Simulation summary

Calculations on monoclinic SSeTe2Zn4 (#6) (at 1.5 GPa) with HSE06@PBE yield a theoretical E<sub>g</sub> of 1.72 eV.

Calculations on AuAg<sub>2</sub>Cu<sub>3</sub> (Fmm2) with DFT-PBE yield a theoretical E<sub>g</sub> of 0.00 eV.

Calculations on ordered Ni<sub>3</sub>Ga<sub>0.5</sub>Al<sub>0.5</sub> (P4/mmm) (under 4.5 GPa) with DFT-PBE yield a theoretical E<sub>g</sub> of 0.00 eV.

Calculations on In2SeS (Pm) (-3% uniaxial strain along [100], other dimensions held) with HSE06@PBE yield a theoretical E<sub>g</sub> of 1.41 eV.